At the r2SCAN+rVV10 level, a Na adatom on Ir(100) shows a distance to the nearest Ir atom (at its lowest site) of 3.08 Å, a height above the clean surface's outermost atom (at its lowest site) of 2.41 Å, a Bader charge (at its lowest site) of 0.86 e and a magnitude of its Hirshfeld spin moment (at its lowest site) of 0.00 μB.